crystal, space group, method, E_f [eV/atom]
tetragonal RhIr2V, P4/mmm, DFT-HSE06, -0.6
trigonal WSi2C3, P3m1, vdW-DF, 0.1
tetragonal MgBaO2, P4/nmm, r²SCAN-L, -2.8
rhombohedral AgBa2Sb, R3m, DFT-r2SCAN, -0.7
tetragonal Ag5Hf, P4/mmm, vdW-DF2, 0.0
tetragonal Al4NP2Sb, P-4m2, SevenNet-l3i5 (machine-learned potential), -0.5
Zr2PdSi2, Immm, r²SCAN+SOC, -1.0
Ti2W2Co2CuPt, Fmmm, rev-vdW-DF2, -0.1
rhombohedral Pb3Sb2S4Te2, R-3m, BEEF-vdW, -0.4
monoclinic LiNa3Cs2SbAs, Pm, r²SCAN+D3(BJ), -0.6
LiAgGa2S4, I-42m, AM05, -0.7
tetragonal AlLi2Ca3, P4/mmm, DFT-r2SCAN, -0.1